Within PBEsol on HSE06 geometries, an O vacancy with added N (charge +5; 0.4 Å into the amorphous In2O3 from the interface; nearest its centre are N at 0.0 Å, O at 1.2 Å and O at 1.3 Å) in a stack of amorphous HfO2 on amorphous In2O3 (remark: atoms' shifts narrowly missed their lab check; one small model of the interface; includes a wider rearrangement of the stack; an unsure alignment; atoms move off their sites; the passivant doesn't stay bonded at the defect; a lower structure may be missing) is found to have an initial-state In 3d binding-energy shift caused by the defect (one atom 3.5 Å from the defect's centre) of 0.75 eV, an initial-state O 1s binding-energy shift caused by the defect (one atom 3.6 Å from the defect's centre) of 1.09 eV, an initial-state O 1s binding-energy shift caused by the defect (one atom 3.7 Å from the defect's centre) of 0.81 eV and an initial-state Hf 4f binding-energy shift caused by the defect (one atom 3.7 Å from the defect's centre) of 0.39 eV.
the Ga(CH3)3·CH3CH(CH3)OH adduct preceding gas-phase protolysis to Ga(CH3CH(CH3)O)(CH3)2 and CH4 (spin multiplicity 1) was studied in r2SCAN-D4//ωB97X-D3(BJ) (remark: not checked against measurements), where its enthalpy at 298 K relative to the separated reactants equals -58.1 kJ/mol.